{"formula": "single Rh adatom on free-standing pristine monolayer h-BN under 2% biaxial tensile strain", "case": "adatom at its binding site", "xc": "r²SCAN+rVV10", "electrons lost by Rh according to Bader charge analysis [e]": 0.13, "Rh magnetic moment (Hirshfeld) [μ_B]": 0.93, "total spin magnetic moment [μ_B]": 1, "shortest Rh–N distance d_min [Å]": 2.11, "shortest Rh–B distance d_min [Å]": 2.25}
{"formula": "gaseous BMe(NH2)⁻", "case": "anion of: amido(methyl)boron", "xc": "ωB97M-V//ωB97X-D3(BJ)", "remark": "more diffuse functions might bind the anion more", "2S+1 (ground state)": 1}